Simulation summary

compound, space group, system, theory, remark, result
"SiO₂ (amorphous, Si-CH₃ coverage 4.1 nm⁻²)", -, "O atom (in C2H4O2; bonded to C, and to Si of the surface) of reacted acetic acid (turned into C3H7O2 (with CH3 from the slab, on Si)), areal coverage of 0.69 per square nanometer", r2SCAN+rVV10, "one small patch, and a learned potential made the glass; other products may be lower", O-C bond distance 1.45 Å; bond length between adsorbate O and surface Si 1.62 Å; height relative to the topmost heavy atom of the surface before adsorption -0.8 Å
clean Ru(0001), -, "H2O adsorbed on a full inhibitor layer of acetylacetone (enol) (bound by Hacac → C5H7O2* + ½ H2; 2.5 per nm²), 1.57 nm² supercell, gas pressure 10 Pa", transition-state theory on rev-vdW-DF2//r2SCAN+rVV10, r2SCAN+rVV10 missed its lab check on layers' densities and losses, "log10 of the equilibrium fractional coverage by the intact molecule at 250 °C, ignoring reactions -8.8"
"monoclinic (P21/c) HfO2 with Y on 6.25% of the cation sites, Gd on 6.25% of the cation sites and compensating vacancies on 3.12% of the O sites", -, "stress-free, one quasi-random Hf28Y2Gd2O62 cell", DFT-r2SCAN, not checked against measurements, direction-averaged optical permittivity 4.43
Si-I, -, "tantalum in an interstitial position, net magnetization 2 μB (q = +1), 1 μB (q = 0)", DD-r2SCAN, the spin is unsure; such values missed their lab check, "vertical PL energy, conduction band electron captured by the defect at q = +1 0.48 eV; vertical photoionisation energy for electron release from charge state 0 0.64 eV; Eem for hole capture at q = 0 (vertical, if radiative) 0.51 eV; vertical photoionization energy for hole emission from charge state +1 0.67 eV"
gas-phase EI fragmentation pathway NbO₂Cl + e⁻ → NbO₂ + Cl⁺ + 2e⁻, -, -, PBE0-D3(BJ)//ωB97X-D3(BJ), not checked against measurements, thermodynamic threshold (T = 0 K) 17.64 eV
gas-phase reaction Nb(NEtMe)5 → Nb(NEtMe)4 + NEtMe, -, -, ωB97M-V//PBE0-D3(BJ), not checked against measurements, "enthalpy of bond dissociation at 298 K 205.2 kJ mol⁻¹; reaction Gibbs energy, ΔrG, at T = 298 K and p = 1 bar 131 kJ mol⁻¹; reaction Gibbs energy, ΔrG, at T = 500 K and p = 1 bar 82 kJ mol⁻¹; reaction Gibbs energy, ΔrG, at T = 700 K and p = 1 bar 36 kJ mol⁻¹"
gaseous GaHMeCl, -, name: chlorohydrido(methyl)gallium, ωB97M-V//ωB97X-D3(BJ), -, VIE 10.52 eV
surface reaction AlI(ads) + H(ads) → Al(ads) + HI(ads) on Cu(111), -, -, harmonic transition-state theory on optB88-vdW//rev-vdW-DF2, "the same calculation in rev-vdW-DF2 missed its lab check on barriers; no saddle, and the path may rise further", base-10 logarithm of the per-site forward rate constant in s⁻¹ at 200 °C and unit coverages -4.5; base-10 logarithm of the per-site forward rate constant in s⁻¹ at 300 °C and unit coverages -1.0; base-10 logarithm of the per-site forward rate constant in s⁻¹ at 400 °C and unit coverages 1.4
ZrO₂ (Pca2₁) doped with Ce at 6.25% of the cation sublattice, -, "fully relaxed, single Zr₃₀Ce₂O₆₄ SQS", r2SCAN+rVV10, not checked against measurements, direction-averaged optical permittivity 5.18
rutile TiO2, P42/mnm, Br on O's site, DD-RSH-CAM, a further charge may be stable; this method missed its lab check, highest stable defect charge state 1 e; lower end of the stable charge-state range 0.00 e
baddeleyite-type HfO₂, -, "titanium–vacancy complex (Ti_Hf–v_O), charge +1, spin 1/2, on the O site with 3 Hf at a mean 2.08 Å, about C1 symmetry, nucleus: O with 1 Ti at 2.02 Å and 3 Hf at 2.14 to 2.23 Å, 2.02 Å from the atom with the most spin", DFT-HSE06, -, a_iso(¹⁷O) -0.83 MHz; ¹⁷O anisotropic hfi parameter (A∥ − a)/2 -2.89 MHz; oxygen-17 quadrupole coupling constant (QCC) -0.71 MHz; EFG asymmetry (Vxx − Vyy)/Vzz 0.61; Voronoi spin population of the atom 0.017 electrons; local p-channel spin population (PAW-sphere projection) 0.004 electrons
Zr₂Si, I4/mcm, silicon-on-zirconium antisite, RPBE + dilute-defect thermodynamics, not checked against measurements, "apparent defect formation energy at 300 °C, stoichiometric composition 2.30 eV; apparent defect formation energy at 300 °C, 0.2 at.% excess Si 0.00 eV; apparent defect formation energy at 300 °C, 0.2 at.% excess Zr 5.50 eV"